Calculated properties

PBE+D2 gives a sheet of MoSe2 (two layers, turned 180°, Se over Se) an adhesion energy between the two layers of 0.227 J m⁻².
PBE+D3(BJ) gives a 2D form of ZrCl (double layer, interlayer rotation 180°, Cl at the Zr top site) an adhesion energy between the two layers of 0.324 J m⁻².
PBE+D3(BJ) gives a sheet of Bi2Te2Se (two layers, parallel, Te over Bi) an adhesion energy between the two layers of 0.374 J m⁻².
PBE+D3(BJ) gives a 2D form of InS (parallel-stacked bilayer with S in the hollow position) an adhesion energy between the two layers of 0.286 J m⁻².
PBE+D3(BJ) predicts that a 2D form of Bi2Se3 (double layer, interlayer rotation 180°, Se at the Bi top site) has an adhesion energy between the two layers of 0.375 J m⁻².
PBE+D3(BJ) gives a 2D form of Zn2PI (bilayer, 180° twist, I on top of I) an adhesion energy between the two layers of 0.320 J m⁻².
PET-OMAD-S+D3(BJ) (machine-learned potential) gives a 2D form of ScSbSeTe2 (double layer, interlayer rotation 180°, Se at the Sc top site) an adhesion energy between the two layers of 0.680 J m⁻².
PET-OMAD-S+D3(BJ) (machine-learned potential) predicts that a 2D form of ScBiSe2Te (parallel bilayer, Te-on-Sc stacking) has an adhesion energy between the two layers of 0.711 J m⁻².
PBE+D3(BJ) gives a 2D form of SnS2 (double layer, interlayer rotation 180°, S over a subsurface S site) an adhesion energy between the two layers of 0.301 J m⁻².
PBE+D3(BJ) predicts that a sheet of InGaSe2 (two layers, turned 180°, Se over Se) has an adhesion energy between the two layers of 0.193 J m⁻².
PET-MAD-S 1.6+D3(BJ) (machine-learned potential) gives a 2D form of ordered InSe0.5S0.5 (double layer, interlayer rotation 180°, Se at the In top site) an adhesion energy between the two layers of 0.299 J m⁻².
PBE+D3(BJ) gives a sheet of BiSbSe2Te (two layers, turned 180°, Se over Sb) an adhesion energy between the two layers of 0.389 J m⁻².